1. trigonal AgHgVF6 (P-31c): PBE+U ΔHf -2.25 eV atom⁻¹
2. trigonal ordered Si0.5Ge0.5 (P-3m1): Tersoff (force field) c44 50.13 GPa, Voigt-Reuss-Hill Poisson ratio ν_VRH 0.232, empirically estimated Vickers hardness 8.508 GPa, aggregate compressional wave velocity VP 6.407 km s⁻¹, isotropic aggregate VS 3.786 km s⁻¹, Debye temperature derived from elastic moduli 450.7 K